First-principles data

Crystal & Space group & Method & Electron DOS mass [m_e] & Minimum directional electron effective mass [m_e] & Heaviest principal electron mass [m_e] & Energy separation to the next conduction band at the CBM [eV] & Hole DOS mass [m_e] & Hole effective mass in the lightest direction [m_e] \\
\hline
CdI4Pb & P2/m & r2SCAN & 0.88 & 0.48 & 0.73 & 1.12 & 2.18 & 0.87 \\
Tl2TiO3 & Cmcm & r2SCAN & 1.46 & 0.43 & 0.75 & 0.52 & 1.40 & 0.88 \\